1. Ca₄P₂S (space group Cmmm, no. 65): r²SCAN G 24 GPa, elastic modulus (E) 61 GPa
2. CaGa₂Sb₂ (space group R3̄m, no. 166): r²SCAN+rVV10 G 31 GPa, elastic modulus (E) 78 GPa